Computed values

r2SCAN+U+rVV10 gives Cs2CuMnI6 in I4/mmm a copper site moment of -0.28 μB and a manganese site moment of 4.45 μB.